DFT results

With BEEF-vdW, we obtain for kotulskite (PdTe) [P63/mmc, #194] an electronic DOS in a window of about ±0.2 eV centered on the Fermi energy of 0.539 states/eV per atom, an average Fermi velocity of 5.578 10⁵ m/s, a G_VRH of 17.78 GPa, a polycrystalline Young's modulus (Hill) of 49.94 GPa, an elastic modulus C11 of 114.1 GPa and an elastic modulus C12 of 87.28 GPa.
Calculations on Co5Al [P-62m, #189] (biaxial ε_∥ = -1%, (0001) plane) with PBEsol+DMFT yield a calculated E_g of 0.00 eV.
With PET-OMat-S (machine-learned potential), we obtain for HfTaGe [P4/nmm, #129] (external pressure of 5 GPa) a V/N of 17.9 Å^3/atom.
With TM, we obtain for La4Ni6Au2SiGe7 [I-42m, #121] (biaxial ε_∥ = +2%, (001) plane) an electronic DOS in a window of about ±0.4 eV centered on the Fermi energy of 0.567 states/eV per atom.
With Stillinger-Weber (force field), we obtain for Hg3Cd2S5 [R3m, #160] a V/N of 25.0 Å^3/atom.
With HSE06+BSE, we obtain for C8H16N2O8S2 [P-1, #2] an E_B of the lowest-lying direct exciton of 2.908 eV.
Calculations on CoAgAu5 [R3m, #160] (AFM stacking of FM (11-20) layers) with PBEsol yield a V/N of 16.1 Å^3/atom.
Calculations on PtPdSi2 [P21/m, #11] with PBEsol yield a V/N of 14.8 Å^3/atom.
Calculations on Co2TaAl [P4/mmm, #123] (using the Ti2TaAl cell parameters) with mBEEF yield a magnetic moment per atom of 0.58 μB per atom. In experiments on unstrained Co2TaAl (L2_1, Fm-3m), the saturation moment per atom is 0.375 μB.
Calculations on EuZn [Pnma, #62] (using the EuAg cell parameters) with HSE12s yield a calculated E_g of 0.00 eV.
Calculations on Tl3MnCl5 [I4/mcm, #140] with PBEsol yield a magnetic moment per atom of 0.56 μB per atom.
Calculations on CaSnBi2O8 [Imm2, #44] with r2SCAN yield a ρ of 7.063 g/cc, an average nearest-neighbor distance ⟨d_NN⟩ of 2.085 Å, a unit cell dimension a of 6.989 Å, a lattice parameter b of 7.048 Å and a lattice parameter c of 13.45 Å.